{"compound": "Ga₂O₃ in the amorphous phase", "system": "Ga atom (neighbours O at 1.81, 1.85, 1.88 and 1.92 Å; nearest metal Ga at 2.99 Å; 1.99 Å from the defect) at an O vacancy (charge +2; the missing O was bonded to 3 Ga; nearest metals Ga at 2.0 Å, Ga at 2.2 Å, Ga at 2.6 Å, Ga at 3.1 Å and Ga at 3.4 Å)", "method": "LAK ΔSCF on r2SCAN geometries", "remark": "not checked against measurements; a learned potential made the glass; without the cell's charged background, about 0.2 eV higher per unit of positive charge", "Ga 2p core-level shift (CLS) from the mean Ga binding energy in the pristine film [eV]": 0.59}
{"compound": "a-InGaO (In:Ga = 1:2)", "system": "Ga atom (with a share of the trapped electrons; neighbours O at 1.87, 1.89 and 1.91 Å; nearest metal In at 2.67 Å; 1.78 Å from the defect) at an O vacancy (charge 0; the missing O was bonded to 1 In and 2 Ga; nearest metals In at 1.7 Å, Ga at 1.8 Å, Ga at 2.8 Å, Ga at 3.1 Å and In at 3.3 Å)", "method": "r2SCAN ΔSCF", "remark": "not checked against measurements; a learned potential made the glass; includes a lasting rearrangement of the glass", "Ga 2p core-level shift (CLS) from the mean Ga binding energy in the pristine film [eV]": -0.42}